In4Al4As5Sb3 in Cm by WC (remark: doubtful: it includes the strain energy of another functional's geometry) → ΔH_f -0.21 eV/atom